Within HSE, the (11-20) surface plane of NiAgCu$_2$In$_2$ [P3m1, No. 156] (8.8 Å thin film) is found to have a D(E) averaged from about 0.2 eV below to about 0.2 eV above E$_F$ of 0.342 states/eV per atom.
Within GGA-PBEsol, the (10-10) surface of Ca3CuIn3Si2 [P-62m] (18.7 Å film) is found to have a D(E) averaged from about 0.2 eV below to about 0.2 eV above E$_F$ of 0.334 states/eV per atom.